{"compound": "TaZnTl2", "space_group": "P4/mmm, no. 123", "method": "GGA-PBEsol", "volume [Å³/atom]": 20}
{"compound": "Ir4Rh5Ni", "space_group": "P4/mmm", "system": "-1.5% uniaxial strain along [001]", "method": "LDA", "density of states within about 0.2 eV of the Fermi level [states/eV per atom]": 1.261}
{"compound": "ZrSnPtS6", "space_group": "P3m1, no. 156", "system": "+1% biaxial strain in the (0001) plane, other dimensions held", "method": "LDA", "mean electron mass [m_e]": 0.56}
{"compound": "Tl2CdSiS4", "space_group": "I-42m, no. 121", "system": "on the lattice of Tl2CdGeS4", "method": "GLLB-SC", "mean electron mass [m_e]": 0.45}